{"formula": "Hf2TaNbC4", "sg": "Cmmm", "xc": "r²SCAN", "formation energy per atom [eV atom⁻¹]": -0.94}
{"formula": "YPtAg", "sg": "Cmcm", "xc": "PBEsol", "formation energy per atom [eV atom⁻¹]": -0.81}
{"formula": "MgLi2SnSSe3", "sg": "Cm", "xc": "HSE06", "formation energy per atom [eV atom⁻¹]": -1.09}
{"formula": "Hg2Sn4Se5Te", "sg": "P3m1", "xc": "MACE-MPA-0 (machine-learned potential)", "formation energy per atom [eV atom⁻¹]": -0.31}
{"formula": "cotunnite-type CaH2", "sg": "Pnma", "lab value": "formation enthalpy = -188.7 kJ/mol (orthorhombic, 298 K)", "xc": "PBEsol+D3", "formation energy per atom [eV atom⁻¹]": -0.77}
{"formula": "HfTi3CN3", "sg": "Pm-3m", "xc": "HSE06", "formation energy per atom [eV atom⁻¹]": -1.63}
{"formula": "CdZn3SSe3", "sg": "P3m1", "xc": "PBEsol+D3(BJ)", "remark": "doubtful: it includes the strain energy of another functional's geometry", "formation energy per atom [eV atom⁻¹]": -0.59}
{"formula": "AgInGeSe4", "sg": "I-4", "xc": "PET-OMat-S (machine-learned potential)", "formation energy per atom [eV atom⁻¹]": -0.37}
{"formula": "LaAt3", "sg": "Cmcm", "xc": "rev-vdW-DF2", "formation energy per atom [eV atom⁻¹]": -1.56}
{"formula": "Pt3Te4Se2", "sg": "R3", "xc": "HSE06+D3(BJ)", "formation energy per atom [eV atom⁻¹]": -0.48}
{"formula": "PdCo3GeSi3", "sg": "R3", "xc": "SCAN", "remark": "doubtful: it includes the strain energy of another functional's geometry", "formation energy per atom [eV atom⁻¹]": -0.37}
{"formula": "Sr2ZnPbTe4", "sg": "P2/m", "xc": "r²SCAN", "formation energy per atom [eV atom⁻¹]": -1.10}
{"formula": "Sr2Sn4Te5S", "sg": "C2/m", "xc": "mBEEF", "formation energy per atom [eV atom⁻¹]": -0.79}
{"formula": "LiInSe2", "sg": "R-3m", "xc": "MACE-MPA-0 (machine-learned potential)", "formation energy per atom [eV atom⁻¹]": -0.81}
{"formula": "Ra2YBiO6", "sg": "C2/m", "xc": "r²SCAN", "remark": "doubtful", "formation energy per atom [eV atom⁻¹]": -2.62}
{"formula": "In3Ga3Sb2P4", "sg": "Cm", "xc": "r2SCAN+D3(BJ)-ATM", "formation energy per atom [eV atom⁻¹]": -0.29}